* hexagonal gallium nitride in P6_3mc, no. 186, Y substituting for Ga at an a-type threading edge dislocation (TED), Burgers vector 1/3⟨11-20⟩, line along [0001], glide plane (1-100), core structure: 5/7 ring, one defect per 10.4 Å of line: dielectric-dependent r2SCAN hybrid on r2SCAN geometries (remark: the same calculation in r2SCAN missed its lab check in Si) binding energy to the dislocation (positive if they attract, charge 0) 1.94 eV